We ran r2SCAN meta-GGA on La2Au3Al4Si in #115 and found that its average Bader volume of La is 22.3 Å3, its average Bader volume of Au is 33.0 Å3, its average Bader volume of Al is 9.0 Å3 and its average Bader volume of Si is 25.4 Å3.
We ran r2SCAN meta-GGA on YZr2Ir2In3 in #38 and found that its average net Bader charge per Y atom is 1.62 e, its average net Bader charge per Zr atom is 1.61 e, its average net Bader charge per Ir atom is -1.89 e and its average net Bader charge per In atom is -0.36 e.